Relaxed structures from a DFT study of Ti(NMe2)4 adsorbed on W(110), with half a layer of O in threefold hollows (2×1)

They can include metastable forms and reference structures, such as a clean host or a free molecule. Learned potentials proposed many of the starting structures, and made any amorphous part.

A slab (C8H24N4O8TiW64), relaxed in r2SCAN+rVV10 with the first 32 atoms held:
109
Lattice="10.9511 0 0 -3.6504 10.3248 0 0 0 32" pbc="T T F"
W 0.913 1.291 5
W 3.65 1.291 5
W 6.388 1.291 5
W 9.126 1.291 5
W 0 3.872 5
W 2.738 3.872 5
W 5.476 3.872 5
W 8.213 3.872 5
W -0.913 6.453 5
W 1.825 6.453 5
W 4.563 6.453 5
W 7.301 6.453 5
W -1.825 9.034 5
W 0.913 9.034 5
W 3.65 9.034 5
W 6.388 9.034 5
W 0 0 7.235
W 2.738 0 7.235
W 5.476 0 7.235
W 8.213 0 7.235
W -0.913 2.581 7.235
W 1.825 2.581 7.235
W 4.563 2.581 7.235
W 7.301 2.581 7.235
W -1.825 5.162 7.235
W 0.913 5.162 7.235
W 3.65 5.162 7.235
W 6.388 5.162 7.235
W -2.738 7.744 7.235
W 0 7.744 7.235
W 2.738 7.744 7.235
W 5.476 7.744 7.235
W 2.726 3.891 9.448
W 7.279 6.458 9.444
W 0.918 1.303 9.491
W 3.655 1.293 9.469
W 6.398 1.288 9.526
W 9.119 1.291 9.482
W -0.006 3.883 9.487
W 5.468 3.88 9.495
W 8.197 3.883 9.451
W -0.922 6.458 9.486
W 1.808 6.464 9.451
W 4.549 6.465 9.498
W 0.906 9.049 9.468
W 6.359 9.049 9.463
W -1.844 9.052 9.485
W 3.624 9.055 9.524
W 4.469 2.679 11.631
W 9.947 2.703 11.636
W 8.08 7.802 11.619
W 10.866 0.038 11.742
W 7.3 2.535 11.708
W 1.847 2.552 11.683
W 0.944 5.146 11.695
W 6.408 5.136 11.704
W 9.033 5.238 11.659
W 3.554 5.253 11.654
W -0.016 7.704 11.681
W 5.456 7.709 11.704
W 2.622 7.859 11.679
W -0.929 10.288 11.684
W 5.313 0.02 11.841
W 8.289 0.003 11.811
O 0.482 3.51 12.84
O -1.449 8.606 12.815
O 1.426 0.92 12.894
O 5.938 3.505 12.851
O -0.481 6.056 12.857
O 4.994 6.056 12.863
O 6.929 0.921 13.048
O 4.067 8.617 12.979
N 9.748 0.144 13.553
H 9.367 2.231 13.814
N 4.631 0.016 14.126
H 6.247 8.399 14.101
H 1.834 7.153 14.24
C 9.847 1.381 14.333
H 4.97 2.11 14.289
H 3.26 1.61 14.37
H -0.061 1.636 14.537
H 0.237 8.374 14.518
C 6.429 9.394 14.51
Ti 2.949 9.77 14.465
C 4.287 1.347 14.654
H 7.301 2.5 14.753
H 7.488 9.454 14.788
H -0.917 9.667 14.81
H 3.203 6.229 14.854
C 0.138 9.393 14.882
C 2.453 6.984 15.129
H 9.303 1.272 15.272
H 5.828 9.512 15.417
N 3.082 8.207 15.585
H 4.34 1.346 15.749
C 7.113 2.185 15.775
N 6.912 0.748 15.877
H 1.795 6.559 15.9
H 0.432 9.423 15.938
H 6.229 2.729 16.135
H 4.834 7.209 16.193
H 7.955 2.508 16.403
C 4.071 7.891 16.595
H 4.569 8.787 16.962
C 6.594 0.453 17.27
H 2.627 9.748 17.403
H 3.605 7.387 17.455
H 5.778 1.105 17.615
H 7.453 0.652 17.927

A slab (C8H24N4O8TiW64), relaxed in r2SCAN+rVV10 with the first 32 atoms held:
109
Lattice="10.9511 0 0 -3.6504 10.3248 0 0 0 32" pbc="T T F"
W 0.913 1.291 5
W 3.65 1.291 5
W 6.388 1.291 5
W 9.126 1.291 5
W 0 3.872 5
W 2.738 3.872 5
W 5.476 3.872 5
W 8.213 3.872 5
W -0.913 6.453 5
W 1.825 6.453 5
W 4.563 6.453 5
W 7.301 6.453 5
W -1.825 9.034 5
W 0.913 9.034 5
W 3.65 9.034 5
W 6.388 9.034 5
W 0 0 7.235
W 2.738 0 7.235
W 5.476 0 7.235
W 8.213 0 7.235
W -0.913 2.581 7.235
W 1.825 2.581 7.235
W 4.563 2.581 7.235
W 7.301 2.581 7.235
W -1.825 5.162 7.235
W 0.913 5.162 7.235
W 3.65 5.162 7.235
W 6.388 5.162 7.235
W -2.738 7.744 7.235
W 0 7.744 7.235
W 2.738 7.744 7.235
W 5.476 7.744 7.235
W 9.104 1.295 9.441
W 0.899 9.055 9.447
W 0.904 1.295 9.484
W 3.635 1.302 9.455
W 6.373 1.304 9.499
W -0.017 3.889 9.484
W 2.733 3.884 9.467
W 5.45 3.891 9.527
W 8.184 3.888 9.465
W 4.574 6.449 9.527
W -0.906 6.466 9.491
W 1.829 6.457 9.467
W 7.294 6.454 9.483
W -1.832 9.047 9.487
W 3.644 9.041 9.493
W 6.371 9.042 9.451
W 9.905 2.642 11.615
W 2.641 7.849 11.623
W 8.117 7.864 11.636
W 5.379 0.093 11.655
W 10.857 0.073 11.654
W 1.807 2.542 11.679
W 7.289 2.544 11.702
W 4.447 2.692 11.698
W 0.902 5.133 11.687
W 9.049 5.207 11.741
W 0.021 7.72 11.683
W 5.471 7.679 11.716
W -0.882 10.312 11.7
W 4.587 10.295 11.698
W 3.501 5.181 11.828
W 6.461 5.161 11.826
O 0.372 3.442 12.814
O -1.342 8.677 12.842
O 4.12 8.669 12.848
O 1.329 0.894 12.852
O 6.827 0.887 12.856
O -0.393 6.09 12.897
O 5.926 3.452 12.997
O 5.074 6.039 13.05
N 7.931 5.343 13.544
H 7.476 7.421 13.782
H 8.169 3.292 14.112
N 2.744 5.268 14.051
C 7.998 6.592 14.303
H 1.572 7.009 14.289
H 3.33 7.298 14.274
Ti 4.569 4.303 14.372
H 1.838 3.39 14.48
C 8.301 4.297 14.516
H -1.919 6.887 14.495
C 2.552 6.616 14.597
H 9.356 4.406 14.795
H 0.828 4.78 14.831
H 3.671 0.567 14.87
H 2.357 1.73 14.927
C 1.855 4.405 14.852
H 5.94 1.216 14.963
N 4.304 2.553 15.124
H 5.314 7.293 15.09
H 7.47 6.481 15.248
C 3.334 1.502 15.342
H 7.691 4.406 15.421
H 6.375 2.843 15.487
C 5.61 2.069 15.564
H 2.561 6.584 15.692
H 2.2 4.408 15.895
N 5.087 5.364 15.925
C 5.256 6.801 16.058
H 3.222 1.305 16.418
H 5.565 1.763 16.619
H 6.165 7.037 16.628
H 4.423 7.243 16.623
H 4.856 3.736 17.257
C 5.112 4.792 17.264
H 6.101 4.912 17.73
H 4.392 5.31 17.915

A slab (C8H24N4O8TiW64), relaxed in r2SCAN+rVV10 with the first 32 atoms held:
109
Lattice="10.9511 0 0 -3.6504 10.3248 0 0 0 32" pbc="T T F"
W 0.913 1.291 5
W 3.65 1.291 5
W 6.388 1.291 5
W 9.126 1.291 5
W 0 3.872 5
W 2.738 3.872 5
W 5.476 3.872 5
W 8.213 3.872 5
W -0.913 6.453 5
W 1.825 6.453 5
W 4.563 6.453 5
W 7.301 6.453 5
W -1.825 9.034 5
W 0.913 9.034 5
W 3.65 9.034 5
W 6.388 9.034 5
W 0 0 7.235
W 2.738 0 7.235
W 5.476 0 7.235
W 8.213 0 7.235
W -0.913 2.581 7.235
W 1.825 2.581 7.235
W 4.563 2.581 7.235
W 7.301 2.581 7.235
W -1.825 5.162 7.235
W 0.913 5.162 7.235
W 3.65 5.162 7.235
W 6.388 5.162 7.235
W -2.738 7.744 7.235
W 0 7.744 7.235
W 2.738 7.744 7.235
W 5.476 7.744 7.235
W 8.194 3.876 9.449
W 0.899 9.046 9.447
W 0.903 1.301 9.489
W 3.635 1.306 9.454
W 6.378 1.297 9.493
W 9.106 1.295 9.459
W -0.01 3.879 9.493
W 2.723 3.887 9.473
W 5.451 3.897 9.506
W 1.827 6.449 9.466
W -0.922 6.465 9.485
W 4.556 6.459 9.516
W 7.272 6.473 9.466
W -1.83 9.047 9.492
W 3.661 9.031 9.501
W 6.373 9.047 9.472
W 10.861 0.108 11.644
W 4.454 2.672 11.643
W 9.009 5.236 11.637
W 2.653 7.838 11.617
W 8.171 7.833 11.648
W 5.391 0.085 11.65
W 7.312 2.542 11.706
W 1.827 2.559 11.697
W 9.929 2.647 11.664
W 0.89 5.123 11.692
W 6.406 5.136 11.693
W 0.036 7.721 11.685
W -0.875 10.312 11.699
W 4.574 10.286 11.72
W 3.494 5.215 11.849
W 5.593 7.774 11.856
O -0.515 6.065 12.831
O 1.369 0.908 12.853
O 6.826 0.897 12.871
O 0.407 3.477 12.861
O 5.931 3.475 12.854
O 4.021 8.552 12.949
O -1.353 8.674 12.85
O 5.079 6.019 12.97
N 2.932 5.419 14.122
N 6.281 7.929 14.166
H 7.589 6.255 14.28
H 7.219 9.832 14.326
H 2.481 3.36 14.403
H 4.219 3.739 14.397
H 1.3 6.765 14.353
H 1.962 8.705 14.408
H 5.437 9.864 14.44
H -2.561 7.82 14.465
H 0.884 5.071 14.634
C 3.238 4.098 14.704
Ti 4.465 6.931 14.727
C 7.48 7.257 14.694
C 6.332 9.296 14.697
C 1.666 5.825 14.761
H 6.386 4.68 14.91
H 2.659 10.101 15.218
C 2.384 9.046 15.353
H 3.219 4.154 15.799
H 1.831 5.956 15.838
H 7.412 7.177 15.786
N 3.531 8.256 15.751
H 6.423 9.277 15.79
C 6.09 4.776 15.953
N 5.109 5.832 16.147
H 1.593 8.991 16.115
H 5.671 3.808 16.258
H 6.989 4.952 16.559
H 4.323 9.873 16.842
C 4.09 8.807 16.974
H 5.005 8.295 17.268
C 4.574 5.761 17.494
H 3.72 6.421 17.619
H 4.247 4.736 17.717
H 3.372 8.732 17.804
H 5.337 6.022 18.242

A slab (C8H24N4O8TiW64), relaxed in r2SCAN+rVV10 with the first 32 atoms held:
109
Lattice="10.9511 0 0 -3.6504 10.3248 0 0 0 32" pbc="T T F"
W 0.913 1.291 5
W 3.65 1.291 5
W 6.388 1.291 5
W 9.126 1.291 5
W 0 3.872 5
W 2.738 3.872 5
W 5.476 3.872 5
W 8.213 3.872 5
W -0.913 6.453 5
W 1.825 6.453 5
W 4.563 6.453 5
W 7.301 6.453 5
W -1.825 9.034 5
W 0.913 9.034 5
W 3.65 9.034 5
W 6.388 9.034 5
W 0 0 7.235
W 2.738 0 7.235
W 5.476 0 7.235
W 8.213 0 7.235
W -0.913 2.581 7.235
W 1.825 2.581 7.235
W 4.563 2.581 7.235
W 7.301 2.581 7.235
W -1.825 5.162 7.235
W 0.913 5.162 7.235
W 3.65 5.162 7.235
W 6.388 5.162 7.235
W -2.738 7.744 7.235
W 0 7.744 7.235
W 2.738 7.744 7.235
W 5.476 7.744 7.235
W 1.808 6.463 9.433
W 0.892 9.043 9.43
W 0.887 1.31 9.54
W 3.621 1.312 9.451
W 6.379 1.3 9.484
W 9.141 1.288 9.502
W 0.01 3.862 9.527
W 2.723 3.888 9.456
W 5.477 3.885 9.486
W 8.216 3.871 9.472
W -0.924 6.457 9.481
W 4.556 6.465 9.485
W 7.281 6.464 9.452
W 3.641 9.041 9.481
W -1.855 9.056 9.498
W 6.373 9.051 9.487
W 5.349 0.067 11.62
W 4.506 2.672 11.632
W 3.565 5.273 11.629
W 9.026 5.258 11.632
W 2.634 7.811 11.628
W 7.287 2.539 11.692
W 0.931 5.139 11.68
W 6.412 5.137 11.702
W 0.024 7.722 11.663
W 5.485 7.713 11.705
W 8.112 7.812 11.65
W -0.9 10.303 11.666
W 4.519 10.276 11.694
W 1.963 2.633 11.812
W 9.877 2.6 11.855
W 10.776 0.023 11.953
O 6.756 0.866 12.839
O -0.44 6.104 12.816
O -1.35 8.635 12.807
O 4.017 8.599 12.838
O 1.465 0.919 12.914
O 5.911 3.487 12.87
O 5.012 6.064 12.854
O 0.5 3.52 12.957
N 9.425 2.804 14.118
N 2.54 2.733 14.157
H 3.913 4.349 14.246
Ti 0.424 1.961 14.33
H 8.499 4.71 14.264
H 2.203 4.828 14.31
N 7.085 10.138 14.266
H 3.385 0.793 14.374
H -0.691 4.753 14.43
H 4.976 9.799 14.363
H 8.192 1.115 14.48
C 2.923 4.066 14.625
H 5.97 8.395 14.645
H 4.52 2.114 14.651
C 9.379 4.17 14.663
H -2.759 8.384 14.741
H -1.783 9.844 14.7
C 3.477 1.797 14.789
H 7.413 2.656 14.761
C 5.9 9.478 14.818
C 8.359 2.109 14.851
C -2.757 9.456 14.97
H 2.997 4.1 15.718
H 9.257 4.128 15.75
H 3.283 1.741 15.87
H 8.625 2.058 15.913
H 5.815 9.625 15.9
H 0.893 4.075 15.967
H -2.884 9.561 16.05
N 0.355 2.046 16.265
C 0.727 3.356 16.769
H 10.45 0.288 17.046
C -0.105 1.243 17.371
H 1.644 3.314 17.377
H -0.068 3.768 17.405
H 10.052 1.761 17.93
H 0.71 1.048 18.084

A slab (C8H24N4O8TiW64), relaxed in r2SCAN+rVV10 with the first 32 atoms held:
109
Lattice="10.9511 0 0 -3.6504 10.3248 0 0 0 32" pbc="T T F"
W 0.913 1.291 5
W 3.65 1.291 5
W 6.388 1.291 5
W 9.126 1.291 5
W 0 3.872 5
W 2.738 3.872 5
W 5.476 3.872 5
W 8.213 3.872 5
W -0.913 6.453 5
W 1.825 6.453 5
W 4.563 6.453 5
W 7.301 6.453 5
W -1.825 9.034 5
W 0.913 9.034 5
W 3.65 9.034 5
W 6.388 9.034 5
W 0 0 7.235
W 2.738 0 7.235
W 5.476 0 7.235
W 8.213 0 7.235
W -0.913 2.581 7.235
W 1.825 2.581 7.235
W 4.563 2.581 7.235
W 7.301 2.581 7.235
W -1.825 5.162 7.235
W 0.913 5.162 7.235
W 3.65 5.162 7.235
W 6.388 5.162 7.235
W -2.738 7.744 7.235
W 0 7.744 7.235
W 2.738 7.744 7.235
W 5.476 7.744 7.235
W 3.637 1.311 9.448
W 9.112 1.299 9.447
W 8.192 3.877 9.441
W 0.907 1.302 9.487
W 6.382 1.298 9.492
W -0.008 3.877 9.487
W 2.721 3.885 9.455
W 5.46 3.886 9.499
W -0.93 6.469 9.482
W 1.821 6.465 9.47
W 4.537 6.474 9.529
W 7.268 6.468 9.465
W -1.82 9.047 9.488
W 0.92 9.037 9.469
W 3.661 9.029 9.528
W 6.381 9.033 9.483
W 5.381 0.101 11.627
W 10.861 0.118 11.634
W 4.467 2.671 11.649
W 8.99 5.219 11.611
W 1.858 2.565 11.702
W 7.329 2.553 11.694
W 9.95 2.654 11.656
W 0.906 5.123 11.693
W 6.367 5.127 11.709
W 3.535 5.285 11.691
W -0.019 7.704 11.672
W 8.128 7.779 11.737
W -0.89 10.294 11.681
W 4.568 10.276 11.709
W 5.549 7.737 11.831
W 2.577 7.769 11.852
O 1.396 0.928 12.841
O 6.86 0.927 12.844
O -0.546 6.017 12.804
O 0.421 3.473 12.856
O 5.926 3.463 12.85
O -1.306 8.661 12.888
O 4.982 6.016 13.041
O 4.184 8.681 13.046
N 7.022 7.882 13.551
H 6.593 9.96 13.819
H 7.281 5.816 14.062
N 1.962 7.806 14.128
C 7.123 9.127 14.32
H 2.331 9.901 14.272
H 4.668 4.114 14.432
Ti 3.918 7.136 14.449
H 0.621 9.424 14.369
H 1.151 5.876 14.539
C 7.356 6.808 14.51
H -2.785 9.409 14.478
H -0.018 7.208 14.618
C 1.647 9.148 14.647
C 1.013 6.917 14.823
H 8.388 6.936 14.857
H 4.193 10.192 14.959
H 3.127 3.582 15.133
C 4.024 4.198 15.3
H 6.622 9.01 15.278
H 6.689 6.849 15.377
N 3.671 5.58 15.568
H 1.705 9.152 15.742
H 1.167 7.016 15.899
N 4.504 8.313 15.889
C 4.405 9.765 15.936
H 4.558 3.768 16.16
H 5.341 10.211 16.299
H 3.618 10.084 16.634
H 2.054 5.07 16.822
C 2.993 5.64 16.85
H 2.764 6.665 17.139
H 5.225 6.779 17.149
C 5.1 7.859 17.134
H 6.091 8.317 17.279
H 3.616 5.194 17.637
H 4.491 8.155 18.001

A slab (C8H24N4O8TiW64), relaxed in rev-vdW-DF2 with the first 32 atoms held:
109
Lattice="10.9873 0 0 -3.6624 10.3589 0 0 0 32.1056" pbc="T T F"
W 0.916 1.295 5.017
W 3.662 1.295 5.017
W 6.409 1.295 5.017
W 9.156 1.295 5.017
W 0 3.885 5.017
W 2.747 3.885 5.017
W 5.494 3.885 5.017
W 8.24 3.885 5.017
W -0.916 6.474 5.017
W 1.831 6.474 5.017
W 4.578 6.474 5.017
W 7.325 6.474 5.017
W -1.831 9.064 5.017
W 0.916 9.064 5.017
W 3.662 9.064 5.017
W 6.409 9.064 5.017
W 0 0 7.259
W 2.747 0 7.259
W 5.494 0 7.259
W 8.24 0 7.259
W -0.916 2.59 7.259
W 1.831 2.59 7.259
W 4.578 2.59 7.259
W 7.325 2.59 7.259
W -1.831 5.179 7.259
W 0.916 5.179 7.259
W 3.662 5.179 7.259
W 6.409 5.179 7.259
W -2.747 7.77 7.259
W 0 7.77 7.259
W 2.747 7.77 7.259
W 5.494 7.77 7.259
W 0.906 1.305 9.517
W 3.646 1.311 9.482
W 6.398 1.3 9.522
W 9.136 1.301 9.488
W -0.012 3.891 9.521
W 2.732 3.902 9.502
W 5.468 3.91 9.535
W 8.219 3.89 9.477
W -0.926 6.486 9.513
W 1.834 6.47 9.495
W 4.571 6.481 9.547
W 7.295 6.497 9.494
W -1.835 9.078 9.519
W 0.903 9.076 9.476
W 3.673 9.061 9.53
W 6.392 9.078 9.501
W 5.405 0.093 11.687
W 10.895 0.113 11.683
W 1.826 2.57 11.729
W 7.329 2.554 11.738
W 4.463 2.687 11.682
W 9.955 2.662 11.701
W 0.882 5.141 11.719
W 6.418 5.157 11.726
W 9.033 5.257 11.674
W 0.035 7.749 11.718
W 2.664 7.866 11.658
W 8.196 7.869 11.675
W -0.882 10.35 11.732
W 4.585 10.32 11.753
W 3.496 5.234 11.895
W 5.608 7.803 11.898
O 1.375 0.913 12.899
O 6.852 0.904 12.916
O 0.407 3.49 12.905
O 5.954 3.491 12.901
O -0.517 6.087 12.875
O -1.353 8.704 12.891
O 5.09 6.045 13.012
O 4.035 8.59 12.996
N 2.951 5.416 14.184
N 6.309 7.948 14.224
H 7.62 6.262 14.312
H 1.318 6.78 14.391
H 7.26 9.857 14.378
H 2.48 3.35 14.457
H 4.231 3.718 14.463
H -2.557 7.836 14.509
H 1.97 8.724 14.468
H 5.467 9.894 14.499
H 0.887 5.077 14.683
C 7.514 7.268 14.739
C 3.245 4.087 14.766
C 1.678 5.834 14.811
Ti 4.486 6.941 14.793
C 6.367 9.32 14.755
H 6.419 4.68 14.97
H 2.66 10.132 15.297
C 2.393 9.065 15.423
H 7.453 7.179 15.84
N 3.549 8.279 15.818
H 3.215 4.141 15.87
H 1.834 5.972 15.899
H 6.465 9.301 15.857
C 6.12 4.774 16.02
N 5.134 5.831 16.216
H 1.595 8.997 16.19
H 5.702 3.797 16.329
H 7.025 4.954 16.632
H 4.341 9.906 16.914
C 4.112 8.831 17.044
H 5.039 8.321 17.335
C 4.606 5.765 17.571
H 3.747 6.432 17.701
H 4.276 4.735 17.803
H 3.393 8.749 17.884
H 5.381 6.029 18.319

A slab (C8H24N4O8TiW64), relaxed in vdW-DF2 with the first 32 atoms held:
109
Lattice="11.2424 0 0 -3.7475 10.5994 0 0 0 32.8512" pbc="T T F"
W 0.937 1.325 5.133
W 3.747 1.325 5.133
W 6.558 1.325 5.133
W 9.369 1.325 5.133
W 0 3.975 5.133
W 2.811 3.975 5.133
W 5.622 3.975 5.133
W 8.431 3.975 5.133
W -0.937 6.625 5.133
W 1.873 6.625 5.133
W 4.684 6.625 5.133
W 7.495 6.625 5.133
W -1.874 9.274 5.133
W 0.937 9.274 5.133
W 3.747 9.274 5.133
W 6.558 9.274 5.133
W 0 0 7.427
W 2.811 0 7.427
W 5.622 0 7.427
W 8.431 0 7.427
W -0.937 2.65 7.427
W 1.873 2.65 7.427
W 4.684 2.65 7.427
W 7.495 2.65 7.427
W -1.874 5.299 7.427
W 0.937 5.299 7.427
W 3.747 5.299 7.427
W 6.558 5.299 7.427
W -2.811 7.95 7.427
W 0 7.95 7.427
W 2.811 7.95 7.427
W 5.622 7.95 7.427
W 0.93 1.33 9.741
W 3.731 1.34 9.711
W 6.546 1.335 9.747
W 9.344 1.328 9.693
W -0.018 3.976 9.742
W 2.789 4.001 9.743
W 8.408 3.989 9.7
W -0.931 6.62 9.744
W 1.873 6.614 9.739
W 7.474 6.642 9.705
W -1.879 9.283 9.746
W 0.922 9.287 9.701
W 3.74 9.284 9.739
W 6.541 9.292 9.707
W 5.596 4.005 9.773
W 4.69 6.63 9.78
W 10.179 2.735 11.939
W 9.255 5.411 11.948
W 2.726 8.065 11.926
W 5.509 0.097 11.973
W 11.127 0.092 11.969
W 1.874 2.59 12.003
W 7.511 2.623 12.004
W 4.566 2.748 11.976
W 6.586 5.289 12.035
W 0.028 7.917 11.997
W 5.65 7.907 12.02
W 8.323 8.043 11.958
W -0.897 10.563 12.016
W 4.717 10.579 12.006
W 0.999 5.267 12.127
W 3.623 5.359 12.172
O 1.382 0.898 13.181
O 7.014 0.924 13.183
O 0.362 3.474 13.184
O 6.1 3.57 13.204
O -0.516 6.228 13.193
O -1.413 8.867 13.172
O 4.231 8.892 13.168
O 5.354 6.226 13.528
N 2.315 5.403 13.997
H 2.08 7.531 14.282
H 2.571 3.315 14.493
C 2.134 6.607 14.861
C 2.325 4.259 14.972
H -1.473 6.95 15.179
H 5.978 3.083 15.349
H 9.628 4.56 15.264
H 4.291 8.774 15.299
H 1.343 4.16 15.445
Ti 6.039 6.115 15.446
H 1.198 6.529 15.426
H 8.078 3.744 15.5
N 7.977 5.869 15.54
H 2.965 6.698 15.57
H 8.377 7.964 15.566
H 3.082 4.456 15.729
C 8.677 4.599 15.81
C -2.37 7.021 15.798
C 4.816 8.864 16.244
H 5.409 9.789 16.213
H 4.565 2.71 16.34
C 5.52 3.255 16.319
N 5.684 7.7 16.484
N 5.3 4.696 16.564
H 8.903 4.496 16.883
H -2.057 7.037 16.853
H 6.163 2.824 17.1
H 4.081 8.966 17.056
C 6.392 7.831 17.775
H 7.041 8.715 17.775
H 3.725 4.303 17.936
C 4.654 4.888 17.875
H 4.407 5.934 18.041
H 7.005 6.953 17.982
H 5.671 7.943 18.596
H 5.306 4.543 18.692

A slab (C8H24N4O8TiW64), relaxed in rev-vdW-DF2 with the first 32 atoms held:
109
Lattice="10.9873 0 0 -3.6624 10.3589 0 0 0 32.1056" pbc="T T F"
W 0.916 1.295 5.017
W 3.662 1.295 5.017
W 6.409 1.295 5.017
W 9.156 1.295 5.017
W 0 3.885 5.017
W 2.747 3.885 5.017
W 5.494 3.885 5.017
W 8.24 3.885 5.017
W -0.916 6.474 5.017
W 1.831 6.474 5.017
W 4.578 6.474 5.017
W 7.325 6.474 5.017
W -1.831 9.064 5.017
W 0.916 9.064 5.017
W 3.662 9.064 5.017
W 6.409 9.064 5.017
W 0 0 7.259
W 2.747 0 7.259
W 5.494 0 7.259
W 8.24 0 7.259
W -0.916 2.59 7.259
W 1.831 2.59 7.259
W 4.578 2.59 7.259
W 7.325 2.59 7.259
W -1.831 5.179 7.259
W 0.916 5.179 7.259
W 3.662 5.179 7.259
W 6.409 5.179 7.259
W -2.747 7.77 7.259
W 0 7.77 7.259
W 2.747 7.77 7.259
W 5.494 7.77 7.259
W 0.91 1.307 9.515
W 3.649 1.317 9.476
W 6.403 1.302 9.521
W 9.14 1.305 9.476
W -0.009 3.89 9.516
W 2.729 3.898 9.484
W 5.477 3.898 9.528
W 8.217 3.891 9.47
W -0.935 6.491 9.51
W 1.828 6.489 9.5
W 7.289 6.491 9.494
W -1.826 9.077 9.514
W 0.924 9.068 9.497
W 6.401 9.064 9.514
W 4.552 6.497 9.559
W 3.672 9.056 9.56
W 9.015 5.24 11.649
W 5.397 0.105 11.661
W 10.896 0.127 11.668
W 1.859 2.576 11.736
W 7.348 2.565 11.726
W 4.477 2.683 11.686
W 9.978 2.671 11.694
W 0.904 5.143 11.726
W 6.381 5.147 11.743
W 3.541 5.305 11.73
W -0.023 7.73 11.7
W -0.896 10.331 11.712
W 4.579 10.312 11.744
W 8.153 7.814 11.769
W 2.583 7.794 11.903
W 5.559 7.766 11.872
O -0.547 6.04 12.847
O 1.403 0.931 12.886
O 6.882 0.934 12.889
O 0.426 3.487 12.902
O 5.946 3.476 12.894
O -1.307 8.691 12.928
O 4.996 6.039 13.085
O 4.196 8.72 13.096
N 7.05 7.905 13.595
H 6.616 9.991 13.868
H 7.334 5.827 14.083
N 1.968 7.829 14.191
H 2.32 9.938 14.33
C 7.147 9.15 14.373
H 0.603 9.442 14.427
H 4.782 4.165 14.523
Ti 3.937 7.17 14.509
H -2.79 9.435 14.536
H 1.168 5.88 14.588
C 7.379 6.821 14.552
H -0.021 7.212 14.668
C 1.638 9.174 14.708
C 1.02 6.926 14.879
H 8.408 6.963 14.929
H 4.186 10.239 15.018
H 3.249 3.574 15.228
H 6.641 9.027 15.336
C 4.127 4.234 15.393
H 6.685 6.837 15.409
N 3.714 5.607 15.644
H 1.695 9.18 15.812
H 1.166 7.024 15.965
N 4.515 8.356 15.958
C 4.412 9.813 16.001
H 4.677 3.831 16.268
H 5.356 10.268 16.356
H 3.625 10.133 16.712
H 2.085 5.054 16.881
C 3.015 5.653 16.921
H 2.753 6.679 17.208
H 5.247 6.817 17.222
C 5.112 7.903 17.209
H 6.105 8.372 17.361
H 3.643 5.221 17.724
H 4.492 8.195 18.08

A slab (C8H24N4O8TiW64), relaxed in vdW-DF2 with the first 32 atoms held:
109
Lattice="11.2424 0 0 -3.7475 10.5994 0 0 0 32.8512" pbc="T T F"
W 0.937 1.325 5.133
W 3.747 1.325 5.133
W 6.558 1.325 5.133
W 9.369 1.325 5.133
W 0 3.975 5.133
W 2.811 3.975 5.133
W 5.622 3.975 5.133
W 8.431 3.975 5.133
W -0.937 6.625 5.133
W 1.873 6.625 5.133
W 4.684 6.625 5.133
W 7.495 6.625 5.133
W -1.874 9.274 5.133
W 0.937 9.274 5.133
W 3.747 9.274 5.133
W 6.558 9.274 5.133
W 0 0 7.427
W 2.811 0 7.427
W 5.622 0 7.427
W 8.431 0 7.427
W -0.937 2.65 7.427
W 1.873 2.65 7.427
W 4.684 2.65 7.427
W 7.495 2.65 7.427
W -1.874 5.299 7.427
W 0.937 5.299 7.427
W 3.747 5.299 7.427
W 6.558 5.299 7.427
W -2.811 7.95 7.427
W 0 7.95 7.427
W 2.811 7.95 7.427
W 5.622 7.95 7.427
W 0.931 1.34 9.735
W 3.734 1.349 9.697
W 6.553 1.335 9.747
W 9.348 1.336 9.696
W -0.009 3.981 9.741
W 2.792 3.987 9.704
W 8.407 3.982 9.697
W -0.959 6.646 9.735
W 1.87 6.64 9.72
W 7.46 6.645 9.718
W -1.865 9.288 9.74
W 0.945 9.28 9.714
W 6.555 9.272 9.738
W 5.606 3.989 9.753
W 4.662 6.647 9.789
W 3.762 9.265 9.791
W 5.519 0.104 11.931
W 11.142 0.143 11.923
W 9.211 5.371 11.921
W 1.917 2.627 12.014
W 7.53 2.612 12.012
W 4.569 2.743 11.964
W 10.198 2.725 11.973
W 0.942 5.252 11.998
W 6.535 5.263 12.019
W 3.61 5.412 11.997
W -0.005 7.902 11.969
W 4.709 10.548 12.023
W -0.897 10.564 11.987
W 2.628 7.979 12.143
W 8.335 7.984 12.076
W 5.72 7.944 12.153
O -0.541 6.174 13.128
O 1.434 0.934 13.162
O 7.04 0.928 13.179
O 0.428 3.556 13.181
O 6.082 3.553 13.178
O -1.313 8.895 13.21
O 5.06 6.208 13.366
O 4.281 8.873 13.382
N 7.269 8.057 13.994
H 6.907 10.149 14.334
H 7.456 5.957 14.472
N 2.056 7.925 14.703
C 7.414 9.303 14.808
H 2.228 10.064 14.798
C 7.588 6.931 14.938
Ti 4.072 7.426 14.946
H 0.572 9.442 14.935
H -2.774 9.556 14.942
H 5.296 4.501 15.013
H 1.353 5.92 15.02
H 0.089 7.156 15.052
C 1.618 9.266 15.206
C 1.12 6.937 15.326
H 8.633 7.006 15.264
H 4.215 10.489 15.291
H 3.917 3.722 15.8
H 6.945 6.982 15.823
H 6.952 9.164 15.782
C 4.675 4.514 15.898
N 4.037 5.828 16.092
H 1.692 9.299 16.301
C 4.517 10.159 16.279
H 1.191 7.008 16.415
N 4.643 8.685 16.354
H 9.22 0.044 16.523
H 5.298 4.264 16.77
H 3.778 10.52 17.009
H 2.476 5.095 17.339
C 3.304 5.815 17.375
H 2.898 6.796 17.617
H 5.434 7.27 17.733
C 5.221 8.333 17.667
H 6.16 8.88 17.834
H 3.969 5.509 18.194
H 4.541 8.611 18.485
